Calculated properties

[r2SCAN] trigonal TlAlMo₂O₈ (thallium aluminum molybdate) in P3̄m1: energy above hull (E_hull) = 0.0 meV atom⁻¹, cohesive energy per atom = 5.56 eV atom⁻¹, theoretical density = 4.63 g/cc, formation energy per atom including spin-orbit coupling = -2.234 eV atom⁻¹
[r2SCAN] tetragonal BaPr₂CuO₅ in P4/mbm, T = 600 K: κL along a = 1.9 W/(m K), κL,b = 1.9 W/(m K), lattice thermal conductivity along the c axis = 2.0 W/(m K)
[r²SCAN+rVV10 and r²SCAN] monoclinic Al₄(P₂S₆)₃ in C2: max. longitudinal piezo coefficient e = 0.10 C m⁻², longitudinal d_max = 1.1 pC/N, maximum shear piezoelectric response d_shear = 3.0 pC/N, hydrostatic d coefficient magnitude = 0.4 pC/N, largest longitudinal piezoelectric voltage constant = 12.7 mV m/N, square of the maximum thickness-mode electromechanical coupling factor = 0.1 %
[r²SCAN + spin-orbit coupling] 3R-WS2 in R3m (remark: The undoped crystal's own electrons and holes change the coefficient by 10 μV/K or more up to 10¹⁸ per cm³ at 900 K, and the second set's often at heavier doping and lower temperature too. Those values hang on the gap, and on giving electrons and holes the same relaxation time. r2SCAN usually makes a gap too narrow. HSE06 gives these bands a gap of 1.45 eV): σa/τ (undoped, 600 K) = 0.00024 ×10¹⁸ per Ω m s, σa/τ (undoped, 900 K) = 0.014 ×10¹⁸ per Ω m s, intrinsic σ/τ along c at 600 K = 0.00021 ×10¹⁸ per Ω m s, intrinsic σ/τ along c at 900 K = 0.011 ×10¹⁸ per Ω m s